Simulation summary

Crystal, Space group, System, Theory, Remark, Result
surface reaction Mo(NH)(CO)₃(ads) → MoN(CO)₃(ads) + H(ads) on the Mo/N-terminated (001) plane of β-Mo₂N, -, -, harmonic transition-state theory on rev-vdW-DF2, this method missed its lab check on barriers, "log10 of the forward rate constant in s⁻¹ (200 °C) 0.2; log10 of the forward rate constant in s⁻¹ (300 °C) 2.6; log10 of the forward rate constant in s⁻¹ (400 °C) 4.2; log10 of the backward rate constant in s⁻¹ (300 °C, per site at unit coverages) 3.3"
bare Cu(111), -, "reaction RuCp2 → C10H9Ru* + H* (by C-H scission; RuCp2 = bis(cyclopentadienyl)ruthenium) at a full inhibitor layer of aniline (bound by aniline → C6H6N* + ½ H2; 5.4 per nm²), less one molecule per cell,, 1.48 nm² cell", r²SCAN+rVV10, -, Bader charge of the reacting Cu atom at the transition state 0.22 e; Bader charge of the reacting C atom at the transition state -0.29 e; Bader charge of the reacting H atom at the transition state -0.15 e
gas-phase dissociative electron attachment e⁻ + PH2Ph → PH2 + Ph⁻, -, -, PBE0-D3(BJ)//ωB97X-D3(BJ), not checked against measurements, thermochemical threshold energy at 0 K 2.49 eV
"initially bare Ni(100), after adsorbing 4.2 N per nm²", -, 0.96 nm² cell, RPBE//r²SCAN+rVV10, its electronic state is in doubt; r2SCAN+rVV10 missed its lab check on level shifts, work function 5.00 eV; change in work function from the unmodified surface 0.22 eV
low-density amorphous InGaZnO₄ (5.53 g/cm³), -, "O atom (bonded to 3 In and 1 Ga; 3.91 Å from the defect) at interstitial H (charge +1; as a hydroxyl; nearest metals Zn at 2.5 Å, Ga at 2.7 Å, In at 2.8 Å, Zn at 2.9 Å and Zn at 3.0 Å)", r²SCAN, "not checked against measurements; a learned potential made the glass; without the cell's charged background, about 0.2 eV higher per unit of positive charge; with the core hole its sign may differ", initial-state O 1s binding-energy shift (relative to its element's mean in the defect-free film) 0.64 eV; initial-state O 1s binding-energy shift (relative to the same atom without the defect) 0.08 eV
"amorphous WO₃ slab with a surface OH density of 4.1 per nm², modeling the native oxide on tungsten", -, "tricarbonyl(trimethylenemethane)ruthenium adsorbed, 1.46 nm² cell, gas at 10 Pa", transition-state theory on rev-vdW-DF2//r²SCAN+rVV10, not checked against measurements; one patch of a glass that a learned potential made, "log10 of the equilibrium fractional coverage by the intact molecule, ignoring reactions (250 °C) -8.4"
the reaction RhCl(CO)2* + Si* → Rh(CO)2* + SiCl* on Rh(111), -, -, optB88-vdW//rev-vdW-DF2, the same calculation in rev-vdW-DF2 missed its lab check, activation barrier from the separately adsorbed reactants 0.39 eV
hexagonal GaN, -, "Ga-site Ta (Ta_Ga), charge +2, no free-carrier scattering, 1e20 defects/cm³, averaged over directions", PBEsol (partly with r²SCAN force constants) + T-matrix and Boltzmann transport, "the same calculation in r2SCAN missed its lab check on dopants that give free carriers; the defect's scattering is probably a little low; from a small supercell, whose images affect the defect strongly", reduction of the lattice thermal conductivity at 300 K 58 %; added thermal resistivity at 300 K 6.0 m K/kW
Cu(hfac)2 adsorbed on Al-terminated θ-CuAl2(001), -, hfac: hexafluoroacetylacetonate, rev-vdW-DF2, -, longest O-C bond length within the adsorbate 1.49 Å; longest C-C bond length within the adsorbate 1.53 Å; longest C-F bond length within the adsorbate 1.41 Å
ionizing electron–MoBr(CO) collision producing MoBr + CO⁺ + 2e in the gas phase, -, -, r²SCAN-D4//ωB97X-D3(BJ), not checked against measurements, thermochemical threshold energy at 0 K 15.48 eV
hydroxylated MgO(111) (13.1 bridging OH/nm²), -, "C atom (in C6H18HfN3; bonded to 3 H and N; one of 6 alike) of the adsorbed product of the step O-H* + Hf(NMe2)4 → O-Hf(NMe2)3* + HNMe2, coverage 1.09 per nm²", r²SCAN ΔSCF on r²SCAN+rVV10 geometries, "its lab check passed, but had no case like this; the product may have lower forms", "core-level C 1s binding energy (from the vacuum level of the adsorbate-free surface, calibrated to one measured line) 288.22 eV"
"clean In₂O₃(111), bixbyite (D5_3) structure", -, "top In atom (originally bonded to 5 O) carrying 3 Cl and 1 NMe3 (the surface has 3 H on its O atoms), 1.78 nm² cell", r²SCAN+rVV10, a state may be metastable, Bader charge of the In atom 1.74 e; total Bader charge of the ligands -1.79 e; outward displacement of the In atom 2.99 Å; length of the In atom's shortest bond to the surface 2.06 Å; number of the In atom's remaining bonds to the surface 1
gaseous TiCpF⁻, -, "quartet, anion of: (cyclopentadienyl)fluorotitanium", PBE0-D3(BJ)//ωB97X-D3(BJ), "the doublet is spin-contaminated, so the true gap may differ much; a ground state's spin is unsure", electronic energy of the doublet relative to the quartet 0.31 eV
conversion of adsorbed TiCl₄ and adsorbed AlCl₂ into adsorbed AlCl₃ and adsorbed TiCl₃ on Al-terminated Al₃Ti(110), -, -, rev-vdW-DF2, this method puts whole depositions too far uphill, reaction energy (each species adsorbed separately) 0.20 eV
the reaction cyclo[CH(O)CHCHCHCH]* + O* → cyclo[CCH(O)CHCHCH]* + OH* on Ru(10-15), -, -, harmonic transition-state theory on r²SCAN+rVV10//rev-vdW-DF2, the same calculation in rev-vdW-DF2 missed its lab check on barriers, "log10 of the forward rate constant in s⁻¹ (200 °C, per site at unit coverages) -1.9; log10 of the forward rate constant in s⁻¹ (300 °C, per site at unit coverages) 0.7; log10 of the forward rate constant in s⁻¹ (400 °C, per site at unit coverages) 2.6; log10 of the backward rate constant in s⁻¹ (300 °C, per site at unit coverages) 1.8"
a-HfO₂ with F coverage of 6.7 nm⁻², -, "C atom (bonded to H and 2 C; one of 5 alike) of intact adsorbed aniline, coverage 0.84 per nm²", PBEsol ΔSCF on r²SCAN+rVV10 geometries, "not checked against measurements; one small patch, and a learned potential made the glass; the surface is metastable, as it has a lower form", "core-level C 1s binding-energy shift (relative to C bonded to H and 2 C in gaseous aniline, 1.39 and 1.39 Å from its heavy neighbours) 0.57 eV"
"WCl6 adsorbed on bare CoSi2(111), ending in a Si-Co-Si trilayer", -, "coverage 0.91 per nm², intact", r²SCAN+rVV10, "at best metastable, as a reacted form is lower in r2SCAN+rVV10", net Bader charge on the adsorbate -1.48 e; work function change on adsorption 0.47 eV; magnitude of the adsorbate's Hirshfeld spin moment 1.88 μB
two-atom system of uncharged Si and Lu in free space, -, "lowest electronic state found, head-on collision, by centre-of-mass energy", scalar-relativistic r²SCAN, not checked against measurements, distance of closest approach (at 1 eV) 1.873 Å; distance of closest approach (at 3 eV) 1.755 Å; distance of closest approach (at 10 eV) 1.544 Å; distance of closest approach (at 30 eV) 1.303 Å; distance of closest approach (at 100 eV) 1.034 Å; distance of closest approach (at 300 eV) 0.786 Å
"(0001) surface of fluorinated α-Al₂O₃, 15.3 F atoms/nm²", -, "ligand transfer F* + SiHCl(CH3)2 → H* + SiFCl(CH3)2, which hands H to a top Al atom (originally bonded to 3 O and 3 F), 1.37 nm² cell", RPBE//r²SCAN+rVV10, not checked against measurements, "adsorption energy before reaction (negative if bound) 0.17 eV; reaction energy (from the separated reactants to the separated products) 0.46 eV; reaction energy (from the separated reactants to the adsorbed products, before desorption) 0.61 eV; desorption energy of the gaseous product -0.15 eV"
gaseous AsO(OH)2, -, name: dihydroxooxoarsenic, ωB97M-V//ωB97X-D3(BJ), not checked against measurements; spin-contaminated, vertical ionization energy 10.40 eV
β-Si3N4(0001) with 6.0 NH2 and 6.0 NH per nm², -, "etch step (*N)2(*NH)Si(OH) + H2O(g) → (*N)2Si(OH)2···*NH2 (H2O adding across the Si-N back bond (to *NH), with a neighbouring group of the surface as the proton's relay), 1.50 nm² cell", r²SCAN+rVV10, -, "Si-O distance at the transition state (a bond that the reaction forms) 1.80 Å; N-H distance at the transition state (a bond that the reaction forms, shorter of two) 1.06 Å; N-H distance at the transition state (a bond that the reaction forms, longer of two) 1.60 Å; O-H distance at the transition state (a bond that the reaction breaks) 1.67 Å; N-H distance at the transition state (a bond that the reaction breaks) 1.11 Å; lower bound on the transition state's imaginary frequency 228 cm-1"
diamond cubic Si, Fd-3m, "Se on Si's site, charge +1, spin 1/2, about Td symmetry, nucleus: Se with 4 Si at 2.51 to 2.54 Å, part of the defect, 2.51 Å from the atom with the most spin", HSE06, the isotropic part lacks core polarization; in a test radical the isotropic part was over 25% off the all-electron value, isotropic ⁷⁷Se hyperfine coupling a 1806 MHz; axial ⁷⁷Se hyperfine coupling b (A∥ = a + 2b) 0.00 MHz
clean Si(001) (2×1) with two atomic layers of Ge on top, -, "reaction Si2H6(g) → Si2H5* + H* (dissociative adsorption) at the two atoms of one dimer (bare Ge and bare Ge), 2.36 nm² cell", r²SCAN+rVV10, -, Si-Ge distance at the transition state (a bond that the reaction forms) 2.86 Å; H-Ge distance at the transition state (a bond that the reaction forms) 1.60 Å; Si-H distance at the transition state (a bond that the reaction breaks) 1.99 Å; lower bound on the transition state's imaginary frequency 178 cm-1
F_O in amorphous In-Zn oxide (In:Zn = 1:3), -, "Fermi level at the conduction band minimum, against ½F2 and ½O2", HISS, a learned potential made the glass; not checked against measurements; some sites trap no further electrons, standard deviation over sites of the formation energy (charge +1) 0.41 eV
(223)[1-10] symmetric tilt CSL boundary (Σ = 17) in B1-phase TiC, -, -, RPBE, not checked against measurements; a lower structure may exist, work of separation 4.44 J/m²
Si dangling bond back-bonded to three O atoms near the interface of SiO₂ on Si₀.₅Ge₀.₅(001) strained to Si, -, "3.6 Å into the amorphous SiO2 from interface 2, total charge 0, reaction: Si• + H2O → Si-OH + H", RPBE, one path at one site in one model; an end point may not be fully relaxed; the path dips below its start; not checked against measurements, energy of the initial state relative to the neutral dangling bond alone and H2O in the gas -0.01 eV
gaseous RuO(NH2NH)F3, -, -, ωB97M-V//ωB97X-D3(BJ), -, ground-state spin multiplicity 1
NiAl, #221, Al-site Mo (Mo_Al), r²SCAN, not checked against measurements, solution energy (against bulk Mo and bulk Al) 2.45 eV
α-quartz SiO₂, #154, "C-Li pair (C_Si–Liᵢ), charge -1, C1 symmetry, local vibrational mode: the 3rd highest of 3, in a phonon gap", r²SCAN, "its lab check passed, but had no case like this", isotope shift of the harmonic wavenumber (¹³C in place of ¹²C at the defect's C) -10.1 cm-1; isotope shift of the harmonic wavenumber (¹⁸O in place of ¹⁶O at an O 1.35 Å from the defect's C) -19.9 cm-1
reaction of [Ni(H₂O)₆]²⁺ with C₂H₇NO in water to give [Ni(C₂H₇NO)(H₂O)₄]²⁺ and 2 H₂O, -, "ligand, in any protonation state: ethanolamine", r²SCAN-D4/SMD//B3LYP-D4 with 12 explicit outer waters, the same calculation in ωB97M-V/SMD missed its lab check; the method's mean absolute error on like measurements is 1.9 log units, log10 of the binding constant at 25 °C 6.6
threefold-coordinated (sp²) amorphous BN, -, "reaction B-N + HF → B-F + H-N of one molecule with one B-N bond, at one 1.44 Å bond picked as typical, with the attacked B bonded to 3 N, and the leaving N to 3 B at angles of 104° and 120° to the bond", PBE0-D3(BJ) on r²SCAN+rVV10 geometries, the same calculation in r2SCAN+rVV10 missed its lab check on reaction energies; the glass is a bond-switching model; the molecule falls apart with no barrier, "reaction energy (from the free gas and the empty glass, negative if favourable) -0.73 eV"
SiC, F-43m, "cleavage on the (110) plane, cut between atomic planes 1.54 Å apart, with Si and C outermost on both sides", r²SCAN, on a k-mesh that may miss the band edges, calculated band gap (at a rigid opening of 1.4 Å) 1.11 eV; calculated band gap (at a rigid opening of 1.9 Å) 0.70 eV; calculated band gap (at a rigid opening of 2.6 Å) 0.49 eV; calculated band gap (at a rigid opening of 3.6 Å) 0.33 eV